freestanding (001)-oriented monoclinic ZrO2 (P21/c) thin film with a thickness of 3 cation layers, bare | PBEsol on r2SCAN+rVV10 geometries (remark: not checked against measurements; it may have no barrier to the lower form; only metastable) | surface energy σ (mean of both faces) 1.71 J/m² | relative energy ΔE referenced to monoclinic P21/c bulk 956.1 meV per cation | abs. face-to-face vacuum-level offset 0.24 eV
a free-standing (010) film of 6 cation layers cut from monoclinic (P21/c) Hf0.5Zr0.5O2, Hf and Zr in alternate planes, with 2 × (O replaced by 2 F) on each face per 27 Å² cell | HSE06 on r2SCAN+rVV10 geometries (remark: not checked against measurements) | surface energy σ (mean of both faces, relative to the crystal and free HF and H2O at 0 K) -1.08 J/m² | relative energy ΔE with the bulk m-phase (P21/c) and isolated HF and H2O at 0 K as reference states -298.5 meV per cation | ΔE per O → 2 F exchange vs. the bare slab (HF in, H2O out, negative if favorable) -2.019 eV | abs. face-to-face vacuum-level offset 0.02 eV | IE shift vs. bare film (from bulk Ev, avg. of both faces) 0.99 eV
freestanding (011)-oriented monoclinic HfO2 (P21/c) thin film with a thickness of 16 cation layers, bare | r2SCAN on r2SCAN+rVV10 geometries (remark: not checked against measurements) | surface energy σ (mean of both faces) 1.75 J/m² | relative energy ΔE referenced to monoclinic P21/c bulk 254.7 meV per cation | abs. face-to-face vacuum-level offset 0.01 eV
unsupported ultrathin film of rutile-phase TiO2 (P42/mnm) consisting of 6 cation planes parallel to (101), at -2% biaxial strain, bare | r2SCAN+rVV10 (remark: not checked against measurements) | surface energy σ (mean of both faces, relative to the equally strained crystal) 1.50 J/m² | abs. face-to-face vacuum-level offset 0.00 eV